DFT results

When CH₃CHCHC(CH₃)O* on Al-terminated Ni₂Al₃(101̄1) is calculated with rev-vdW-DF2, the d(C_ads–Al_surf), shortest is 2.05 Å, the d(O_ads–Al_surf), shortest is 1.82 Å, the maximum C-C bond length within the adsorbate is 1.53 Å and the C-O bond length of the adsorbed species is 1.33 Å. When CH3C(CH2)OH adsorbed on Al/Cu-terminated η2-CuAl(001) (axes b < c < a) is calculated with rev-vdW-DF2, the d(C_ads–Al_surf), shortest is 2.04 Å, the d(O_ads–Al_surf), shortest is 1.94 Å, the maximum C-C bond length within the adsorbate is 1.53 Å and the C-O bond length of the adsorbed species is 1.55 Å. When c-[C(CHCH₂)CHCHCHCH] adsorbed on NiAl(100) with Al termination is calculated with rev-vdW-DF2, the d(C_ads–Al_surf), shortest is 2.09 Å and the maximum C-C bond length within the adsorbate is 1.51 Å. We ran rev-vdW-DF2 on CN adsorbed on Al-terminated D023-ZrAl3(110) and found that its d(C_ads–Al_surf), shortest is 2.00 Å, its d(N_ads–Al_surf), shortest is 2.03 Å and its C-N bond length of the adsorbed species is 1.19 Å.